Li2Cu2ZrSe4 (lithium copper zirconium selenide) (C2/m, #12); r2SCAN+rVV10; average volume per atom: 19 A^3/atom
Bi2GeO5 (Cmc21); an optimally tuned hybrid (PBE-based); optimally tuned short-range exact-exchange fraction: 25.1 %; spatial spread of the Wannier orbital on which the hybrid functional is tuned: 1.03 Å²
LaAsOS2 (P4/nmm, #129); HSE06; computed band gap: 0.8 eV
AgMgCl3 (R-3); r2SCAN+rVV10; computed band gap: 3.6 eV
monoclinic Sr2CaWO6; r2SCAN+rVV10; formation energy: -3.1 eV per atom
Ca3Cu12NiSn16O48 (Fmm2); HSE06; average volume per atom: 11 A^3/atom
Mg2HgTe3 (magnesium mercury telluride) (Cc, #9), K_i defect; r2SCAN+rVV10, against HSE06's band edges; EC − ED: 0.62 eV; acceptor ionisation energy (EA − EV): 1.48 eV; distance of the deepest charge transition level from the closer band edge: 0.62 eV
Zn3Cr3O8 (zinc chromium oxide) (R-3m, #166); HSE06; computed band gap: 0.0 eV